{"compound": "RbNa3Pt2C4", "space_group": "C2", "method": "r2SCAN+rVV10", "ρ [g/cc]": 4.72, "decomposition energy (negative if stable) [meV per atom]": 104, "crystal binding energy relative to isolated atoms [eV/atom]": 4.77}